Calculated properties

ScZn3 in Pm-3m by r2SCAN+SOC → formation energy -0.27 eV/atom
BiSO in I4/mmm by SevenNet-0 (machine-learned potential) → lowest optical phonon at the zone centre (negative if imaginary) 57.85 cm⁻¹